DFT results

1. MeOH adsorbed on Si(111), with one F on each top Si atom, coverage 0.87 per nm², intact: rev-vdW-DF2//r2SCAN+rVV10 (remark: not checked against measurements; an idealized termination) adsorption energy, defined as E(adsorbate/surface) − E(surface) − E(free adsorbate) -0.30 eV
2. CH3 adsorbed on Al/Ni-terminated NiAl(110) precovered with 2.4 acac per nm², 1.64 nm² cell, acac: acetylacetonate: rev-vdW-DF2 (remark: this method missed its lab check on clean surfaces) energy of adsorption (negative = exothermic) -1.70 eV